Computed values

compound & case & functional & remark & silicon vacancy migration barrier in the [1-30] direction [eV] & Em(Si_i) along [001], self-interstitial [eV] & Em(Si_i) along [1-30], self-interstitial [eV] \\
\hline
Si self-diffusion along the Σ5 (310)[001] symmetric tilt grain boundary in diamond-cubic Si & Q = 0 & PBEsol & not checked against measurements; a lower path may exist & 1.41 & 0.64 & 0.34 \\